DFT results

Compound  Symmetry  Case  Functional  Remark  Result
Mn_5 cluster on the clean TiN(100) surface  -  lowest-energy isomer identified, without surface reaction  DFT-PBEsol  the same calculation in r2SCAN+rVV10 missed its lab check  per-atom dissociation energy of the supported cluster into isolated adatoms 1.27 eV; binding energy of one atom to the rest of the adsorbed cluster, relative to an isolated adatom (positive if bound) 1.65 eV; per-atom atomization energy of the supported cluster, to free atoms and the bare surface 3.13 eV; E_3 + E_2 − E_N (adsorbed clusters, N the total number of atoms) 2.80 eV
InGaZnO4  #10  F–Li complex (FO–LiZn), Ga and Zn ordered in rows, charge +2, spin 1, on the O site with 3 In and 1 Zn at a mean 2.12 Å, about C1 symmetry, nucleus: Li with 4 O at 1.87 to 2.11 Å and 1 F at 2.04 Å, part of the defect, 1.96 Å from the atom with the most spin  DFT-HSE06  -  a_iso(⁷Li) -2.77 MHz; axial component b of the ⁷Li hyperfine tensor (A∥ = A_iso + 2b) 1.53 MHz; C_Q(⁷Li) 0.13 MHz; atomic spin population (Voronoi partitioning) -0.008 electrons; net s-electron spin within the atom's projector augmented-wave sphere -0.001 electrons; PAW-sphere p spin population of the atom -0.001 electrons
two-atom system of uncharged Ag and Pb in free space  -  for the lowest-energy unrestricted determinant found  scalar-relativistic Hartree-Fock  unlike r2SCAN's  twice the total spin projection (2S_z) at 0.6 Å 3; twice the total spin projection (2S_z) at 1.8 Å 3; twice the total spin projection (2S_z) at 2 Å 3; twice the total spin projection (2S_z) at 2.2 Å 3; twice the total spin projection (2S_z) at 2.4 Å 3
4H-SiC  P63mc  Be on C's site, on the 2a site with 4 Si neighbours at a mean 1.89 Å  DD-RSH-CAM  a further charge may be stable  most positive stable charge 4 e; lowest charge state that is stable -2 e
the gas-phase dissociative electron attachment e⁻ + CFI → CF + I⁻  -  -  CCSD(T)//ωB97X-D3(BJ)  not checked against measurements  0 K thermochemical limit for the reaction -1.04 eV
tetragonal (P42/nmc) ZrO2 with Al on 6.25% of the cation sites, Ge on 3.12% of the cation sites and compensating vacancies on 1.56% of the O sites  -  stress-free, one quasi-random Zr29Al2GeO63 cell  r²SCAN+rVV10  -  volume per cation 33.36 Å3
Zr2Si  #140  single Zr self-diffusion hop by the vacancy mechanism, migration path of 3.38 Å, initial-to-final site vector (-0.32, 0, -0.5) in crystal coordinates  RPBE  not checked against measurements; not relaxed in its magnetic state  migration barrier 2.67 eV
rearranged form of fluorinated β-Ga2O3(010), with terminal F and bridging F, after replacing 2.9 O per nm² by 2 F each  -  in-plane supercell area: 1.37 nm2  r²SCAN+rVV10  a rebuilt layer, which a real surface needn't reach  highest occupied state of the slab's upper half relative to the vacuum level -9.28 eV; LUMO energy of the top half of the slab with respect to the vacuum level -5.23 eV
Ga-Zn-O in the amorphous phase (Ga:Zn at. ratio 1:2)  -  Ga atom (bonded to 4 O; 3.32 Å from the defect) at interstitial H (charge -1; as H on metal; nearest metals Zn at 1.6 Å, Zn at 1.8 Å, Zn at 2.8 Å, Zn at 3.2 Å and Ga at 3.3 Å)  HSE06 on r²SCAN geometries  such values missed their lab check; a learned potential made the glass; usually not the lowest form at this charge; includes a lasting rearrangement of the glass  nuclear quadrupole coupling constant C_Q of ⁷¹Ga 24.1 MHz
bare (110) face of RuAl  -  Cl atom (bonded to W, and to Ru of the surface; Cl-W 2.32 Å, Cl-surface Ru 2.41 Å) of intact adsorbed WOCl4, θ = 1.00 nm⁻²  PBEsol ΔSCF on r²SCAN+rVV10 geometries  not checked against measurements; at best metastable, as a reacted form is lower  Cl 2p3/2 binding energy shift relative to Cl bonded to W in gas-phase WOCl4 (work function of the adsorbate-free surface added) -1.93 eV
bare (0001)-oriented cobalt surface  -  ordered monolayer of the carboxylic acid C7H6O2 (R-COOH → RCOO* + ½ H2, R = phenyl), areal density 4.76 nm⁻², 2-molecule supercell  r²SCAN+rVV10 on rev-vdW-DF2 geometries  not checked against measurements; uncertain by about 0.2 μB  m_spin(coated FM slab) − m_spin(uncoated FM slab) 0.2 μB per molecule
a regular Ga-O bond near the interface of amorphous Al2O3 on amorphous InGaZn4O7  -  0.3 Å into the amorphous InGaZn4O7 from interface 1, total charge 0, reaction: Ga-O + H2 → Ga-H + H-O  RPBE  one path at one site in one model; an end point may not be fully relaxed; the products have a lower arrangement; not checked against measurements  back-reaction barrier, E_b,rev 0.33 eV; ΔE_rxn 0.49 eV
adsorbate-free amorphous Al2O3  -  reaction Al* + 3 HCl(g) + 2 CO(g) → Al vacancy holding 3 H + AlCl3(CO)2(g) at a top Al atom (originally bonded to 3 O), in-plane supercell area: 1.11 nm2  r²SCAN+rVV10  not checked against measurements; one patch of a glass that a learned potential made  total reaction energy per atom removed -3.08 eV
amorphous SiO2 with a methylated surface, used as a model of SiOCH, having 2.8 Si-CH3 and 1.4 OH per square nanometer  -  bis(2,4-dimethylpentadienyl)ruthenium adsorbed on a full inhibitor layer of (dimethylamino)trimethylsilane (bound by SiMe3(NMe2) + H* → SiC3H9* + C2H7N; 0.7 per nm²), surface cell area 1.45 nm², p = 10 Pa  transition-state theory on r²SCAN+rVV10  not checked against measurements; one patch of a glass that a learned potential made; the slab may have a lower form; with estimated vibrations  log10 θ_mol,eq (fractional, non-reactive) at 250 °C -9.5
the gas-phase dissociation CH2FO⁺ (rearranged) → CH2F⁺ + O  -  parent molecule: fluoromethoxy radical  ωB97M-V//ωB97X-D3(BJ)  not checked against measurements  dissociation energy D_0 6.20 eV
the gas-phase reaction ScCp3 + H2O → ScCp2(OH) + CpH  -  -  CCSD(T)//PBE0-D3(BJ)  not checked against measurements  enthalpy change of the reaction at 298 K -34.2 kJ mol⁻¹
Ta_Co substitution at the Σ11 (113)[1-10] STGB in CaF2-type CoSi2  -  2.13 solute atoms/nm²  PBEsol + Landauer transport  the same calculation in r2SCAN missed its lab check on pure metals' clean boundaries; may not be converged  RA_doped − RA_clean 0.43 fΩ m²; RA product 2.31 fΩ m²; mean electron reflection probability 65.1 %; areal Landauer conductance 0.2824 ×10¹⁵ S/m²
amorphous indium gallium zinc oxide with an atomic ratio of In:Ga:Zn = 4:1:1  -  O atom (bonded to 4 In; 3.70 Å from the defect) at interstitial H (charge +1; as a hydroxyl; nearest metals Zn at 2.4 Å, In at 2.5 Å, In at 2.6 Å, In at 2.7 Å and In at 2.7 Å)  HSE06 on r²SCAN geometries  such values missed their lab check; a learned potential made the glass  nuclear quadrupole coupling constant C_Q of ¹⁷O 2.01 MHz
F atom loss from gaseous VOF2 to form VOF  -  -  PBE0-D3(BJ)//ωB97X-D3(BJ)  not checked against measurements  BDE at 0 K 5.45 eV
zinc-blende InAs  F-43m  I on As's site  DD-RSH-CAM  a further charge may be stable; this method missed its lab check  most positive stable charge 2 e; lowest charge state that is stable 0.00 e
YNi4B  #191  after r2SCAN structural relaxation  DFT-r2SCAN  -  ρλ along the a axis at constant λ 24.6 ×10⁻¹⁶ Ω m²; product of bulk resistivity and electron mean free path for current along c, with constant mean free path 9.27 ×10⁻¹⁶ Ω m²; ρλ (constant λ, from direction-averaged σ) 15.9 ×10⁻¹⁶ Ω m²
the reaction Hacac* → acac* + H* on Mo(321)  -  Hacac: acetylacetone (enol), acac: acetylacetonate  optB88-vdW//rev-vdW-DF2  not checked against measurements  surface reaction energy ΔE, each adsorbate in its own cell -1.23 eV
amorphous HfO2 with 6.7×10¹⁴ OH/cm²  -  reaction Hf(NMe2)4 → HfC8H24N4(H)* (in which the surface's O-H bond parts, with what it took from the surface in brackets; Hf(NMe2)4 = tetrakis(dimethylamido)hafnium) at a full inhibitor layer of benzenethiol (bound by PhSH + OH* → C6H5S* + H2O; 4.2 per nm²), 1.19 nm² periodic slab model  optB88-vdW//r²SCAN+rVV10  not checked against measurements; an unconfirmed saddle; one patch of a glass that a learned potential made; other bonds change too  E_TS relative to the separated reactants 1.48 eV; activation barrier relative to the adsorbed state 2.48 eV; inhibitor-induced shift in transition-state energy (inhibited minus uninhibited surface, each at its best site) 3.75 eV
W2NiB2  #71  r2SCAN-optimized geometry with lattice parameters a < b < c  DFT-r2SCAN  -  areal ballistic conductance for transport normal to the (001) plane 0.428 ×10¹⁵ S/m²; areal ballistic conductance for transport normal to the (100) plane 0.431 ×10¹⁵ S/m²; areal ballistic conductance for transport normal to the (010) plane 0.424 ×10¹⁵ S/m²; areal ballistic conductance for transport normal to the (110) plane 0.436 ×10¹⁵ S/m²; areal ballistic conductance for transport normal to the (101) plane 0.430 ×10¹⁵ S/m²; areal ballistic conductance for transport normal to the (011) plane 0.424 ×10¹⁵ S/m²